CaCo₂Si₂ in I4/mmm, +1% strain applied along the [110] axis
functional: MACE-MPA-0 (machine-learned potential)
energy relative to the unstrained cell: 0.767 meV/atom
uniaxial stress, positive in tension: 1.599 GPa

ordered NaIn₀.₅Al₀.₅Se₂ in I-4, using the Ag₂InAlSe₄ cell parameters
functional: WC
calculated smallest direct gap: 2.363 eV